DFT results

Calculations on a surface Ga atom (bonded to 4 O, and to N of the adsorbate; 1.0 Å below the adsorbate-free surface's top heavy atom; one of 2 alike) beside intact adsorbed In(NMe2)3 on amorphous InGaZnO<sub>4</sub> with 6.9 OH groups/nm² (adsorbed at an areal density of 0.86/nm²) with r2SCAN ΔSCF on r2SCAN+rVV10 geometries (remark: its lab check passed, but had no case like this; one small patch, and a learned potential made the glass; the surface is metastable, as it has a lower form; its calibration, in a metal, may not carry over) yield a Ga 2p3/2 BE (vs. E<sub>vac</sub> of the adsorbate-free surface, one-point calibration to experiment) of 1121.97 eV.
Calculations on a surface Ga atom (bonded to H and 3 O; 0.2 Å below the adsorbate-free surface's top heavy atom) beside reacted SiHMe3 (split into C3H9Si (on O) and H (on Ga)) on bare β-Ga2O3(010) (coverage 0.73 per nm²) with HSE06 ΔSCF on r2SCAN+rVV10 geometries (remark: its lab check passed, but had no case like this; the surface is metastable, as it has a lower form; its calibration, in a metal, may not carry over; other products may be lower) yield a Ga 2p3/2 BE (vs. E<sub>vac</sub> of the adsorbate-free surface, one-point calibration to experiment) of 1122.70 eV.